Simulation summary

Compound; System; Method; Remark; Binding energy of occupied level 43 (counted from the highest, with levels of like energy grouped) [eV]; Binding energy of occupied level 44 (counted from the highest, with levels of like energy grouped) [eV]; Binding energy of occupied level 45 (counted from the highest, with levels of like energy grouped) [eV]; Binding energy of occupied level 46 (counted from the highest, with levels of like energy grouped) [eV]; Binding energy of occupied level 47 (counted from the highest, with levels of like energy grouped) [eV]; Binding energy of occupied level 48 (counted from the highest, with levels of like energy grouped) [eV]
gaseous Co(NH2)(iPr-amd); name: amido(N,N'-diisopropylacetamidinato)cobalt; G0W0@ωB97X-D3(BJ)//ωB97X-D3(BJ); not checked against measurements; 20.1; 22.3; 23.4; 23.5; 24.8; 24.9